Compound, Space group, Case, Method, Theoretical band gap [eV], experimental value
V3Zn6AlGa2, #12, -, HSE06, 0.0, -
zinc-blende CdSe, -, (111)-plane biaxial strain: -1.5%, r2SCAN, 1.0, "unstrained CdSe (zincblende, F-43m): band gap 1.7 eV (300 K)"